Relaxed structures from a DFT study of these cases:
- pentakis(dimethylamido)tantalum adsorbed on a full inhibitor layer of bis(dimethylamino)dimethylsilane (bound by SiMe2(NMe2)2 → SiC4H12N* + C2H6N*; 1.3 per nm²) on bare cubic TaN(100), distorted
- the reaction Ta(NMe2)5 → Ta(NMe2)4* + NMe2* (Ta(NMe2)5 = pentakis(dimethylamido)tantalum) at a full inhibitor layer of bis(dimethylamino)dimethylsilane (bound by SiMe2(NMe2)2 → SiC4H12N* + C2H6N*; 1.3 per nm²) on bare cubic TaN(100), distorted
- the reaction [C4H12NSi]* + Ta(NMe2)5 → NMe2* + [C4H12NSi]Ta(NMe2)4* (Ta(NMe2)5 = pentakis(dimethylamido)tantalum) at a full inhibitor layer of bis(dimethylamino)dimethylsilane (bound by SiMe2(NMe2)2 → SiC4H12N* + C2H6N*; 1.3 per nm²) on bare cubic TaN(100), distorted
- pentakis(dimethylamido)tantalum adsorbed on a full inhibitor layer of bis(dimethylamino)dimethylsilane (bound by SiMe2(NMe2)2 → SiC4H12N* + C2H6N*; 1.3 per nm²), less one molecule per cell, on bare cubic TaN(100), distorted
- the reaction Ta(NMe2)5 → Ta(NMe2)4* + NMe2* (Ta(NMe2)5 = pentakis(dimethylamido)tantalum) at a full inhibitor layer of bis(dimethylamino)dimethylsilane (bound by SiMe2(NMe2)2 → SiC4H12N* + C2H6N*; 1.3 per nm²), less one molecule per cell, on bare cubic TaN(100), distorted

They can include metastable forms and reference structures, such as a clean host or a free molecule. Learned potentials proposed many of the starting structures, and made any amorphous part.

A slab (C16H48N55SiTa49), relaxed in r2SCAN+rVV10 with the first 32 atoms held:
169
Lattice="12.4087 0 0 0 12.4087 0 0 0 25" pbc="T T F"
N 0 0 6
N 3.102 0 6
N 6.204 0 6
N 9.306 0 6
Ta 1.551 1.551 6
Ta 4.653 1.551 6
Ta 7.755 1.551 6
Ta 10.858 1.551 6
N 0 3.102 6
N 3.102 3.102 6
N 6.204 3.102 6
N 9.306 3.102 6
Ta 1.551 4.653 6
Ta 4.653 4.653 6
Ta 7.755 4.653 6
Ta 10.858 4.653 6
N 0 6.204 6
N 3.102 6.204 6
N 6.204 6.204 6
N 9.306 6.204 6
Ta 1.551 7.755 6
Ta 4.653 7.755 6
Ta 7.755 7.755 6
Ta 10.858 7.755 6
N 0 9.306 6
N 3.102 9.306 6
N 6.204 9.306 6
N 9.306 9.306 6
Ta 1.551 10.858 6
Ta 4.653 10.858 6
Ta 7.755 10.858 6
Ta 10.858 10.858 6
Ta 9.187 0.056 8.131
N 4.634 1.407 8.092
N 7.73 1.738 8.09
N 1.522 1.757 8.089
Ta 9.453 3.09 8.097
N 1.541 4.444 8.102
N 7.764 4.541 8.139
N 10.85 4.819 8.111
Ta 2.928 6.162 8.133
Ta 9.152 6.248 8.137
N 4.609 7.595 8.106
N 1.626 7.922 8.122
N 7.697 7.905 8.12
Ta 9.429 9.232 8.115
N 1.612 10.695 8.077
N 7.812 10.697 8.141
N 10.835 10.982 8.124
N 4.583 11.084 8.094
Ta 2.901 0.048 8.16
N 10.871 1.393 8.161
Ta 3.278 3.114 8.152
Ta 6.041 3.17 8.207
N 4.603 4.83 8.15
Ta 0.152 6.203 8.23
N 10.899 7.574 8.154
Ta 3.317 9.345 8.157
Ta 6.066 9.332 8.184
Ta 12.361 9.301 8.229
Ta 0.154 12.405 8.215
Ta 6.293 12.4 8.201
Ta 12.244 3.071 8.324
Ta 6.276 6.196 8.323
Ta 4.776 1.428 10.193
Ta 7.653 1.404 10.185
Ta 1.48 1.533 10.188
N 9.262 3.108 10.237
Ta 10.953 4.597 10.197
Ta 1.478 4.745 10.201
Ta 4.761 7.679 10.223
Ta 1.414 7.829 10.223
Ta 10.972 7.851 10.241
Ta 10.939 10.756 10.204
Ta 4.776 10.959 10.205
Ta 7.611 10.959 10.237
N 3.148 3.108 10.303
N 9.349 6.194 10.334
N 3.152 9.296 10.331
N 9.282 9.307 10.328
Ta 1.445 10.791 10.284
N 6.198 3.041 10.429
Ta 4.788 4.729 10.418
Ta 7.649 4.702 10.384
N 3.064 6.264 10.387
Ta 7.702 7.654 10.391
N 3.069 12.385 10.393
N 9.308 12.383 10.368
Ta 10.97 1.678 10.518
N 6.223 9.319 10.491
N 12.344 12.407 10.475
N 0.147 3.172 10.652
N 12.359 6.221 10.659
N 6.189 12.403 10.968
N 6.113 6.416 11.292
N 12.256 9.313 11.277
H 8.517 2.209 12.318
H 9.961 3.943 12.485
H 10.05 7.071 12.486
N 10.984 1.753 12.585
H 6.76 2.381 12.597
N 7.87 4.197 12.556
N 8.012 7.697 12.659
H 4.568 8.218 12.715
H 3.29 9.732 12.711
N 1.551 10.892 12.666
H 9.669 0.116 12.821
H 1.846 0.557 12.812
H 5.141 2.402 12.755
N 4.638 4.486 12.756
H 2.521 4.638 12.795
H 9.803 8.787 12.816
H 0.148 0.061 12.859
C 7.732 2.768 12.854
H 12.263 3.4 12.926
H 9.421 5.584 12.931
H 3.367 6.183 12.858
H 1.841 7.518 12.915
H 6.423 9.084 12.88
Si 0.338 9.56 12.91
H 8.017 9.813 12.863
H 3.444 2.763 12.997
C 9.219 4.534 13.04
C 9.426 7.783 13.038
H 3.552 11.465 12.951
C 4.459 3.103 13.232
C 3.404 5.161 13.207
Ta 6.446 5.773 13.167
C 7.44 8.934 13.21
C 2.896 10.619 13.188
C 1.146 12.205 13.19
C 10.254 0.817 13.421
C 11.786 2.583 13.466
H 0.231 7.245 13.548
C 1.061 7.96 13.542
C 4.511 8.12 13.806
H 7.918 2.569 13.909
H 10.677 10.627 13.888
H 0.171 2.005 13.965
H 10.935 0.248 14.065
H 9.572 1.336 14.11
H 9.328 4.271 14.095
H 9.594 7.598 14.106
H 3.461 8.012 14.081
H 4.856 9.072 14.236
C 11.539 10.068 14.246
H 4.595 3.029 14.319
H 11.173 3.009 14.275
H 3.317 5.14 14.3
N 5.293 7.019 14.289
H 7.468 8.954 14.308
H 2.885 10.492 14.278
H 1.205 12.227 14.286
H 1.446 8.035 14.563
H 11.17 9.17 14.745
N 7.384 5.533 15.002
H 12.043 10.678 15.001
H 6.662 3.554 15.107
H 7.979 7.484 15.465
C 7.276 4.258 15.672
C 5.012 6.92 15.712
H 8.25 3.777 15.872
C 8.058 6.472 15.857
H 3.926 6.865 15.882
H 9.129 6.23 15.973
H 5.472 6.044 16.153
H 5.368 7.813 16.248
H 6.789 4.378 16.656
H 7.631 6.474 16.873

A slab (C16H48N55SiTa49), relaxed in r2SCAN+rVV10 with the first 32 atoms held:
169
Lattice="12.4087 0 0 0 12.4087 0 0 0 25" pbc="T T F"
N 0 0 6
N 3.102 0 6
N 6.204 0 6
N 9.306 0 6
Ta 1.551 1.551 6
Ta 4.653 1.551 6
Ta 7.755 1.551 6
Ta 10.858 1.551 6
N 0 3.102 6
N 3.102 3.102 6
N 6.204 3.102 6
N 9.306 3.102 6
Ta 1.551 4.653 6
Ta 4.653 4.653 6
Ta 7.755 4.653 6
Ta 10.858 4.653 6
N 0 6.204 6
N 3.102 6.204 6
N 6.204 6.204 6
N 9.306 6.204 6
Ta 1.551 7.755 6
Ta 4.653 7.755 6
Ta 7.755 7.755 6
Ta 10.858 7.755 6
N 0 9.306 6
N 3.102 9.306 6
N 6.204 9.306 6
N 9.306 9.306 6
Ta 1.551 10.858 6
Ta 4.653 10.858 6
Ta 7.755 10.858 6
Ta 10.858 10.858 6
Ta 9.17 0.031 8.119
N 4.612 1.379 8.081
N 10.836 1.428 8.139
N 7.758 1.738 8.105
N 1.535 1.754 8.085
Ta 3.285 3.11 8.126
Ta 9.427 3.168 8.112
N 1.535 4.446 8.093
N 7.702 4.523 8.146
N 4.641 4.815 8.137
N 10.899 4.832 8.13
Ta 2.951 6.152 8.143
N 1.637 7.919 8.117
Ta 9.465 9.256 8.09
N 1.615 10.688 8.072
N 7.801 10.677 8.121
N 10.848 11.001 8.132
N 4.594 11.057 8.089
Ta 0.143 0.005 8.209
Ta 2.89 0.039 8.15
Ta 6.04 3.126 8.248
Ta 0.163 6.213 8.237
Ta 9.162 6.174 8.154
N 4.62 7.576 8.164
N 10.883 7.569 8.165
N 7.757 7.871 8.162
Ta 3.333 9.312 8.16
Ta 6.072 9.289 8.181
Ta 12.367 9.307 8.224
Ta 6.295 12.4 8.188
Ta 12.251 3.081 8.324
Ta 6.285 6.19 8.347
Ta 4.779 1.439 10.183
Ta 7.628 1.407 10.203
Ta 1.432 1.537 10.182
Ta 10.952 4.599 10.218
Ta 1.477 4.735 10.193
Ta 1.432 7.822 10.218
Ta 10.993 7.845 10.248
Ta 10.978 10.74 10.209
Ta 4.794 10.971 10.195
Ta 7.632 10.967 10.216
N 3.1 3.074 10.252
N 9.256 3.129 10.266
Ta 4.805 7.614 10.291
N 3.171 9.298 10.313
N 9.309 9.322 10.255
Ta 1.47 10.803 10.267
N 9.305 12.395 10.336
Ta 4.717 4.657 10.389
Ta 7.656 4.743 10.404
N 9.357 6.231 10.366
N 3.063 6.252 10.425
N 3.07 12.39 10.354
Ta 10.938 1.653 10.479
N 6.227 3.039 10.499
Ta 7.7 7.705 10.456
N 6.202 9.317 10.457
N 12.338 12.394 10.48
N 0.12 3.166 10.676
N 12.369 6.217 10.669
N 6.192 0.001 10.99
N 12.317 9.32 11.291
N 6.1 6.291 11.416
H 3.571 2.123 12.418
N 10.867 1.637 12.544
N 8.106 8.291 12.527
H 8.258 10.421 12.453
H 8.976 2.617 12.584
H 2.159 3.974 12.631
N 7.838 4.388 12.6
H 10.018 7.354 12.553
N 1.655 10.936 12.632
H 7.219 2.352 12.658
N 4.266 4.098 12.67
H 2.389 7.754 12.718
H 10.035 9.125 12.747
H 3.496 9.914 12.652
H 10.035 12.11 12.683
H 1.764 0.623 12.792
H 5.317 2.247 12.781
H 9.826 5.139 12.785
H 5.301 8.352 12.81
H 6.622 9.79 12.778
H 11.855 3.452 12.948
H 2.819 5.622 12.892
Si 0.55 9.519 12.882
H 3.607 11.67 12.888
H 0.123 12.389 12.876
C 4.334 2.668 12.996
C 8.039 2.992 13
C 9.477 8.207 12.987
C 7.671 9.592 12.96
C 2.947 4.57 13.124
Ta 5.926 5.227 13.138
C 3.029 10.771 13.13
C 1.148 12.206 13.18
C 10.225 0.581 13.304
C 8.85 5.184 13.294
H 8.532 6.225 13.326
H 0.847 7.139 13.342
C 1.527 7.998 13.351
C 11.438 2.59 13.472
H 9.256 0.886 13.732
C 5.033 8.144 13.848
H 7.878 9.765 14.03
H 12.25 2.138 14.07
H 4.109 2.502 14.056
H 8.085 2.919 14.089
N 4.958 6.731 14.094
H 9.536 8.085 14.083
H 4.077 8.619 14.075
H 10.85 0.279 14.157
H 10.689 2.952 14.193
H 2.831 4.422 14.204
H 3.046 10.641 14.22
H 11.103 10.583 14.236
H 8.983 4.822 14.317
H 1.231 12.222 14.274
H 1.908 8.106 14.371
C 11.911 9.871 14.388
H 5.788 8.626 14.488
H 11.478 8.941 14.761
H 5.979 2.609 15.028
N 6.451 4.67 15.065
H 0.156 10.262 15.175
H 3.265 6.872 15.326
C 4.311 6.547 15.388
H 7.161 6.594 15.551
C 6.313 3.385 15.715
H 4.327 5.506 15.7
C 7.064 5.599 15.993
H 7.262 3.04 16.157
H 4.789 7.152 16.171
H 8.07 5.266 16.292
H 5.586 3.437 16.545
H 6.479 5.692 16.922
